Simulation summary

With r2SCANh, we obtain for MoTeO6 (R-3) a calculated Eg (direct) of 3.29 eV, a mass density of 5.53 g/cm3 and a formation energy with respect to competing phases of 63 meV/atom.
With DFT-r2SCAN, we obtain for the (001) surface plane of orthorhombic BaSrGe (barium strontium germanide) (Pnma, orthorhombic) an ionization potential (IP) of 2.02 eV.
With DFT-r2SCAN, we obtain for trigonal InZr₃S₆ (indium zirconium sulfide) (P-31m, trigonal) a V/N of 27.0 A^3/atom.
Calculations on Li5Ga4Al11O10N10 (Pmc21) with a calculation of effective masses (r2SCAN on HSE06's structure, without spin-orbit coupling) yield a DOS effective mass of electrons mde of 0.37 mₑ, a m*_DOS,h of 2.74 mₑ, an average effective mass of holes of 1.42 mₑ, a smallest vertical gap to the next band up among states near the conduction band edge of 0.77 eV, a lightest principal electron mass of 0.35 mₑ and an electron effective mass in the heaviest direction of 0.40 mₑ.